Simulation summary

[r2SCAN] epsilon-NNb (space group P63/mmc): D_calc = 8.17 g/cm3, energy above the convex hull of competing phases = 246 meV per atom, energy of cohesion = 6.70 eV per atom, density of states at the Fermi level = 0.65 per eV per atom; vs lab value: NNb (NaCl type, Fm-3m): cohesive energy 7.405 eV per atom; NNb (phase not stated): density 8470 kg/m³
[PBEsol] C2MoY (space group Pnma): D_calc = 6.84 g/cm3, energy above the convex hull of competing phases = 37 meV per atom, density of states at the Fermi level = 0.38 per eV per atom
[r2SCAN] La2NiSnO6 (space group P21/c): D_calc = 7.09 g/cm3, energy above the convex hull of competing phases = 6 meV per atom, energy of cohesion = 5.96 eV per atom
[r2SCAN+U] CuNbO3 (space group C2/m): D_calc = 4.94 g/cm3, energy above the convex hull of competing phases = 23 meV per atom
[r2SCAN] AsNbTi (space group Pnma): D_calc = 7.16 g/cm3, energy above the convex hull of competing phases = -12 meV per atom, energy of cohesion = 5.47 eV per atom, density of states at the Fermi level = 0.49 per eV per atom
[r2SCAN+rVV10] GaPRa2S5 (space group Pnma), spin-restricted: D_calc = 4.72 g/cm3, energy of cohesion = 4.24 eV per atom
[r2SCAN] orthorhombic perovskite O3ScY: D_calc = 4.93 g/cm3, energy above the convex hull of competing phases = 15 meV per atom, energy of cohesion = 7.19 eV per atom; vs lab value: density 4.931 g/cm³ (perovskite, from unit-cell volume)
[r2SCAN] Kurrol's salt (NaPO3) (space group P21/c): D_calc = 2.62 g/cm3, energy above the convex hull of competing phases = 10 meV per atom, energy of cohesion = 4.99 eV per atom; vs lab value: density 2.5 g/cm³ (Kurrol's salt, monoclinic, single crystal, pycnometry or flotation)